Calculated properties

formula & method & remark & segregation energy relative to the most stable site in bulk Ru (negative = favourable) [eV] \\
\hline
Sn diffusion along the (11-22)[1-100] symmetric tilt grain boundary in hcp Ru & r²SCAN & this method missed its lab check & -0.56 \\